crystal, case, method, remark, maximum retarding force on the recoiling MgF4 fragment [eV/Å], vertical displacement of MgF4 at maximum force [Å], "θ of ejected MgF4 (from the normal, on clearing the surface) [degrees]", "E_trans,∥(MgF4) on clearing the surface [eV]", rovibrational kinetic energy of MgF4 as it clears the surface [eV], substrate kinetic energy as MgF4 escapes from the surface [eV]
MgO(100) after 2.8 per nm² O-to-2 F replacements on the bare surface, "recoil ejection of MgF4 from the surface, kick along the outward normal to the group MgF4 as a whole with ligands that it shared with its neighbours, which has 4 F-Mg bonds to the surface and whose Mg is outermost, 1.41 nm² cell at 0 K, one trajectory after a recoil of 17.76 eV", r2SCAN molecular dynamics, the fragment may still share charge with the slab where its flight was stopped, 5.50, 0.600, 0, 0.00, 0.16, 0.39